formula & space group & case & theory & remark & result & expt. \\
\hline
Cu2 Nb1 Sn4 Zr1 & Cm, monoclinic & - & DFT-r2SCAN & - & density 8.435 g/cm³; mean distance to the nearest neighbour 2.765 Å; lattice constant a 17.36 Å; lattice constant b 5.786 Å; lattice constant c 9.241 Å; β of the conventional cell 90.11 ° & - \\
Ir1 Se4 Sn1 & P2/m, monoclinic & - & r2SCAN+D3(BJ) & - & density 7.826 g/cm³; mean distance to the nearest neighbour 2.522 Å; lattice constant a 5.271 Å; lattice constant b 3.786 Å; lattice constant c 6.665 Å; β of the conventional cell 90.75 ° & - \\
AgScPt2Ga2 & P-3m1 & - & DFT-r2SCAN & - & density 11.44 g/cm³; mean distance to the nearest neighbour 2.656 Å; lattice constant a 4.375 Å; lattice constant c 5.979 Å; mean distance from the Ag site to its 14 nearest neighbours 2.909 Å & - \\
Hf1 La2 O6 Pb1 & R3, rhombohedral & - & DFT-HSE06 & - & density 7.776 g/cm³; mean distance to the nearest neighbour 2.181 Å; lattice constant a 5.999 Å; lattice constant c 15.61 Å; mean distance from the Hf site to its 6 nearest neighbours 2.099 Å & - \\
Al4 Cu3 Pt1 & Im-3m, cubic & - & DFT-r2SCAN & - & density 7.693 g/cm³; mean distance to the nearest neighbour 2.586 Å; lattice constant a 5.973 Å; mean distance from the Cu site to its 8 nearest neighbours 2.586 Å & - \\
Mo2ZrS3Te3 & P3m1 & - & r2SCAN+rVV10 & - & density 6.087 g/cm³; mean distance to the nearest neighbour 2.612 Å; lattice constant a 3.526 Å; lattice constant c 19.31 Å; mean distance from the Mo site to its 6 nearest neighbours 2.602 Å & - \\
Au2 Cd1 Ga1 & P6$_3$/mmc, hexagonal & - & DFT-r2SCAN & - & density 12.73 g/cm³; mean distance to the nearest neighbour 2.735 Å; lattice constant a 4.416 Å; lattice constant c 8.902 Å; mean distance from the Cd site to its 8 nearest neighbours 2.946 Å & - \\
Pt1 Sb1 Sr1 & P6$_3$/mmc, hexagonal & - & DFT-PBEsol & - & density 8.513 g/cm³; mean distance to the nearest neighbour 2.877 Å; lattice constant a 4.497 Å; lattice constant c 9.009 Å; mean distance from the Pt site to its 3 nearest neighbours 2.596 Å & - \\
Cd$_2$SnO$_4$ (cadmium stannate) & Fddd, orthorhombic & - & DFT-r2SCAN & - & density 6.619 g/cm³; mean distance to the nearest neighbour 2.031 Å; lattice constant a 6.359 Å; lattice constant b 10.67 Å; lattice constant c 12.06 Å; mean distance from the Cd site to its 6 nearest neighbours 2.375 Å & - \\
Ag1 Cu3 Pd5 & I-4m2, tetragonal & - & DFT-r2SCAN & - & density 9.501 g/cm³; mean distance to the nearest neighbour 2.499 Å; lattice constant a 4.070 Å; lattice constant c 17.53 Å; mean distance from the Pd site to its first shell of neighbours 2.648 Å & - \\
Ba3 Br2 Sn1 & Immm, orthorhombic & - & DFT-r2SCAN & - & density 4.575 g/cm³; mean distance to the nearest neighbour 3.420 Å; lattice constant a 5.035 Å; lattice constant b 6.870 Å; lattice constant c 14.49 Å; mean distance from the Sn site to its 6 nearest neighbours 3.413 Å & - \\
Ag1 Gd1 Ge1 & P6$_3$/mmc, hexagonal & - & DFT-PBEsol & - & density 8.919 g/cm³; mean distance to the nearest neighbour 2.758 Å; lattice constant a 4.432 Å; lattice constant c 7.391 Å; mean distance from the Ag site to its 3 nearest neighbours 2.559 Å & - \\
In4 Sn1 Te7 & P-3m1, trigonal & - & r2SCAN+rVV10 & - & density 6.457 g/cm³; mean distance to the nearest neighbour 2.955 Å; lattice constant a 4.284 Å; lattice constant c 23.80 Å; mean distance from the In site to its 6 nearest neighbours 3.027 Å & - \\
Ge1 Mn3 & Pm-3m, cubic & under uniaxial strain of -3% in the [001] direction & DFT-PBEsol & - & density 8.512 g/cm³; mean distance to the nearest neighbour 2.522 Å; shortest distance from Mn to its first shell of neighbours 2.522 Å; longest distance from Mn to its first shell of neighbours 2.578 Å; mean transverse strain 1.460 % & - \\
Ni2 Y1 & Fd-3m, cubic & - & DFT-PBEsol & - & density 7.767 g/cm³; mean distance to the nearest neighbour 2.642 Å; lattice constant a 7.066 Å; mean distance from the Ni site to its 6 nearest neighbours 2.498 Å & a = 7.182 Å (C15) \\
In3 Ir1 Nb3 Pd1 & P-6, hexagonal & - & DFT-r2SCAN & - & density 10.31 g/cm³; mean distance to the nearest neighbour 2.809 Å; lattice constant a 7.639 Å; lattice constant c 2.938 Å; mean distance from the Nb site to its 12 nearest neighbours 2.941 Å & - \\
Ag1 Au2 Ca3 Tl3 & P-62m, hexagonal & - & DFT-r2SCAN & - & density 9.278 g/cm³; mean distance to the nearest neighbour 3.012 Å; lattice constant a 8.137 Å; lattice constant c 3.856 Å; mean distance from the Tl site to its 4 nearest neighbours 2.962 Å & - \\
Si3 V2 Zr2 & C2/m, monoclinic & - & DFT-r2SCAN & - & density 5.506 g/cm³; mean distance to the nearest neighbour 2.529 Å; lattice constant a 9.945 Å; lattice constant b 3.553 Å; lattice constant c 6.883 Å; β of the conventional cell 113.9 ° & - \\
Ca1 Co1 P2 Rh4 & Immm, orthorhombic & - & DFT-PBEsol & - & density 8.262 g/cm³; mean distance to the nearest neighbour 2.333 Å; lattice constant a 3.748 Å; lattice constant b 6.701 Å; lattice constant c 9.164 Å; mean distance from the Ca site to its 24 nearest neighbours 3.372 Å & - \\
Co1 Cu3 Mg4 & P4/mmm, tetragonal & - & DFT-r2SCAN & - & density 4.795 g/cm³; mean distance to the nearest neighbour 2.686 Å; lattice constant a 4.409 Å; lattice constant c 6.177 Å; mean distance from the Co site to its 8 nearest neighbours 2.680 Å & - \\
ZnGa2Po4 & Fmm2 & - & DFT-PBEsol & - & density 7.659 g/cm³; mean distance to the nearest neighbour 2.735 Å & - \\
SrMnO$_3$ (strontium manganite) & R-3c, rhombohedral & - & DFT-HSE06 & not the ground state & density 5.823 g/cm³; mean distance to the nearest neighbour 2.036 Å; lattice constant a 5.359 Å; lattice constant c 13.11 Å; mean distance from the Mn site to its 6 nearest neighbours 1.896 Å & - \\
Cd2 Mg1 O5 Zn2 & C222, orthorhombic & - & DFT-r2SCAN & - & density 5.649 g/cm³; mean distance to the nearest neighbour 2.019 Å; lattice constant a 4.775 Å; lattice constant b 23.67 Å; lattice constant c 4.783 Å & - \\
Mg3CdHf4Ni6 & Pm & - & DFT-r2SCAN & - & density 9.063 g/cm³; mean distance to the nearest neighbour 2.629 Å; lattice constant a 7.441 Å; lattice constant b 4.345 Å; lattice constant c 7.538 Å; β of the conventional cell 109.8 ° & - \\